DFT results

Calculations on Heusler TiCo2Al [Fm-3m] (-1% uniaxial strain along [110]) with r2SCAN meta-GGA (remark: without LO-TO splitting) yield a maximum zone-center phonon frequency (no LO-TO splitting) of 361 1/cm.

Calculations on Cs2ZnH4 [I4/mmm, no. 139] with r2SCAN meta-GGA (remark: without LO-TO splitting) yield a maximum zone-center phonon frequency (no LO-TO splitting) of 1274 1/cm.